Computed values

GaAlN2 [P3m1], (11-20) surface, 9.4 Å film; HSE06@PBE; calculated band gap 3.64 eV
Li4GeSiS6(010) surface [Cm], 5.9 Å film; HSEsol; calculated band gap 3.47 eV
GeC5(11-20) surface [P3m1], 6.9 Å film; HSE03; calculated band gap 0.00 eV
Ru2Pt [C2/m]; r2SCAN; calculated band gap 0.00 eV